Simulation summary

crystal & symmetry & method & remark & result \\
\hline
Ca2TiMnO6 & Fm-3m & PBEsol & not the ground state & mass density 4.308 g/cc; average distance from each atom to its closest neighbor 2.025 Å; unit cell dimension a 7.548 Å; average of the 12 shortest interatomic distances from the Ca site 2.669 Å \\
CuInB2C2 & P-3m1 & PBEsol & - & mass density 6.126 g/cc; average distance from each atom to its closest neighbor 1.939 Å; unit cell dimension a 2.788 Å; c-axis length 9.018 Å; average of the 12 shortest interatomic distances from the Cu site 2.405 Å \\